compound, case, method, remark, result
α-cristobalite SiO₂ (101) with silanol number αOH = 4.9 nm⁻² (single silanols), "C atom (bonded to 3 H and C; one of 2 alike) of intact adsorbed Mg(EtCp)2, adsorbed at a surface density of 0.61 × 10¹⁴ per cm²", HSE06 ΔSCF on r2SCAN+rVV10 geometries, not checked against measurements, core-level C 1s binding-energy shift (relative to C bonded to 3 H and C in gaseous Mg(EtCp)2) -0.90 eV
bare Ru(0001) surface, "C atom (bonded to H and 2 C, and to 3 Ru of the surface; one of 2 alike) of intact adsorbed MgCp2, adsorbed at a surface density of 0.99 × 10¹⁴ per cm²", RPBE ΔSCF on r2SCAN+rVV10 geometries, "not checked against measurements; partly dissociated, with a bond stretched by over 18%", "core-level C 1s binding-energy shift (relative to C bonded to H, 2 C and Mg in gaseous MgCp2, after adding the adsorbate-free surface's work function) -0.10 eV"